Compound; Symmetry; System; Functional; Remark; Result; expt.
α-TeO2; #92; Ni_{Te}; DD-RSH-CAM; -; "(2-/3+) charge transition level above the VBM 1.14 eV; (2-/3+) charge transition level below the CBM 3.77 eV"; -
BaSrAg2P2; #164; (10-11)-oriented surface, half a layer of Sr termination above Ag, from the bulk band edges; r2SCAN+rVV10; -; ionization potential (IP) 2.3 eV; -
PdTe4; #53; -; r2SCAN+rVV10; -; density of states at the Fermi level with spin-orbit coupling 0.38 per eV per atom; -
Al5O6(BO3); #36; (Al_B + B_Al) defect complex, charge: 0; r²SCAN; -; formation energy of a close antisite pair 2.83 eV; -
ZnFeIrO6; P-31c; (0001) surface, ending in 3 O over FeIr and, on the other side, ending in Zn over 3 O; r²SCAN; -; "mean E_surf 0.80 J/m²; average of the principal surface stresses (mean of both faces, tension positive) -1.7 N/m"; -
low-temperature covellite (CuS); -; (001)-oriented surface, Cu termination above S; r²SCAN; -; work function 3.7 eV; -
4H-SiC; #186; Sn_{C}, 2b site (1/3, 2/3, 0.44); DD-RSH-CAM; -; "(2+/3+) charge transition level above the VBM 0.26 eV; (2+/3+) charge transition level below the CBM 3.09 eV; (+/2+) charge transition level above the VBM 0.58 eV; (+/2+) charge transition level below the CBM 2.78 eV; (0/+) charge transition level above the VBM 1.09 eV; (0/+) charge transition level below the CBM 2.27 eV"; -
Sr4AlNbO8; #14; (001)-oriented surface, AlO termination above O, from the bulk band edges; HSE06; -; ionization potential (IP) 5.6 eV; -
wurtzstannite Cu2ZnGeS4; -; (010)-oriented surface, Cu2S2 termination above ZnGeS2; r²SCAN; -; isotropic part of the surface stress tensor (positive for tension) -0.1 N/m; -
N-Nb2O5; C2/m; (001) surface, ending in 3 O over O, 3 O and 4 Nb, from the bulk band edges; r²SCAN; -; ionization potential (IP) 6.5 eV; Nb2O5 (phase not stated): ionisation energy = 7.79 eV
Zn4P6ON12; #217; C_{O}, equilibrated with the crystal's decomposition phases; r2SCAN with HSE06 band edges; -; defect formation energy with EF halfway between the VBM and CBM 3.18 eV; -
NaGe2VO6; C2/c; (110) surface, ending in O over VO; r2SCAN+U; -; "filled surface-state position with respect to the VB maximum 0.53 eV; isotropic part of the surface stress tensor (positive for tension) 0.9 N/m"; -
Y3CuGeSe7; #173; H_{i}; r2SCAN with HSE06 band edges; -; "(-/+) charge transition level above the VBM 1.09 eV; (-/+) charge transition level below the CBM 0.97 eV"; -
Nb2B3; #63; dilute O_{B}; r²SCAN; with a chemical potential of -0.56 eV for the replaced atom; heat of solution with respect to the pure elemental solute -1.14 eV; -
CaCo3(P2O7)2; P21/c; (100) surface, ending in O (out of PO) over half a plane of Ca, P (out of PO) and O; r2SCAN+U; -; μ_loc (topmost Co atoms) 2.56 Bohr magnetons; -
Ca2TiSnSi2O10; P-1; Sb on Sn's site; r2SCAN with HSE06 band edges; -; "(0/+) charge transition level above the VBM 3.87 eV; (0/+) charge transition level below the CBM 1.18 eV"; -
ordered ferroelectric HfZrO4; -; interstitial cobalt (Co_{i}) diffusion, q=+3; r²SCAN; "At the highest saddle the closed shell isn't the lowest electronic state; If the spin changes on the way, to 2 unpaired electrons, the barrier in r2SCAN in the smaller cell could be as low as 3.18 eV; If the spin changes on the way, to 4 unpaired electrons, the barrier in r2SCAN could be as low as 2.86 eV; If the spin changes on the way, to 4 unpaired electrons, the barrier in HSE06 could be as low as 2.88 eV; this method missed its lab check"; migration energy barrier in the [1 0 0] direction 3.62 eV; -
Pb2(SO4)F2; #15; V_{F}; HSE06; further charges may be stable; "(-/+) charge transition level above the VBM 3.39 eV; (-/+) charge transition level below the CBM 1.66 eV"; -
ScRh3Ga2; #164; (0001)-oriented surface, Rh termination above Ga and, on the other side, Ga termination above Rh; r²SCAN; -; "mean E_surf 1.88 J/m²; average of the principal surface stresses (mean of both faces, tension positive) 1.3 N/m"; -
BaRhIn3; #65; (110)-oriented surface, half a layer of In termination above In and Ba; r²SCAN; -; surface relaxation Δz of the outer In atoms (relative to the slab center, outward positive) -0.43 Å; -
CaLa5In3; #189; (10-11)-oriented surface, half a layer of LaIn termination above La and La; r²SCAN; -; "surface relaxation Δz of the outer In atoms (relative to the slab center, outward positive) -0.44 Å; surface relaxation Δz of the outer La atoms (relative to the slab center, outward positive) -0.23 Å"; -
In2SiS3; #2; (100)-oriented surface, In termination above S, from the bulk band edges; r2SCAN+rVV10; -; electron affinity (EA) 3.5 eV; -
L12 Fe3Ga; -; (111)-oriented surface, Fe3Ga termination above Fe3Ga; r²SCAN; -; "surface relaxation Δz of the outer Fe atoms (relative to the slab center, outward positive) -0.06 Å; surface relaxation Δz of the outer Ga atoms (relative to the slab center, outward positive) 0.28 Å"; -
orthorhombic Y2W3O12; -; (011)-oriented surface, O (out of 3 O) termination above O, WO, O, O, O, 2 O (out of 3 O) and O; r²SCAN; -; calculated band gap at the surface 3.85 eV; -
rock-salt MnN; #225; dilute Si impurity; r²SCAN; it replaces Mn; "dissolution enthalpy under solute-saturated conditions 1.75 eV; volume change of the host lattice -0.6 Å³ per solute atom"; -
Hf3TiO8; #121; F_{O}, 8i site at (0.21, 0.21, 0.16), under the growth conditions most favorable for the defect; r2SCAN with HSE06 band edges; further charges may be stable; defect formation energy with EF halfway between the VBM and CBM -0.94 eV; -
RbNTeO3F4; #2; (100)-oriented surface, O termination above O, half a layer of N2F4 and Rb; r²SCAN; -; "filled surface-state position with respect to the VB maximum 0.21 eV; isotropic part of the surface stress tensor (positive for tension) 0.0 N/m"; -
GeSb2Te4; #160; Ge_{Sb}, 3a site at (0, 0, 0.24); HSE06; -; "(-/0) charge transition level above the VBM 0.00 eV; (-/0) charge transition level below the CBM 0.40 eV"; -
Ni4PdCu3; #13; -; r²SCAN; -; "closest Ni–Cu contact distance 2.44 Å; closest Ni–Ni contact distance 2.45 Å; closest Cu–Cu contact distance 2.49 Å; closest Ni–Pd contact distance 2.52 Å"; -
EuHg; #221; (111)-oriented surface, half a layer of Hg termination above Eu; r²SCAN; -; surface formation energy 0.8 J/m²; -
L12 Mn3Ge; Pm-3m; dilute Ga solute; r²SCAN; "it replaces Ge; with a chemical potential of -0.48 eV for the replaced atom"; heat of solution with respect to the pure elemental solute -0.47 eV; -
PbxCd1−xTe (x = 0.857); #225; random solid solution; r2SCAN+rVV10; -; "average Pb–Te nearest-neighbor distance 3.24 Å; average Cd–Te nearest-neighbor distance 3.09 Å"; -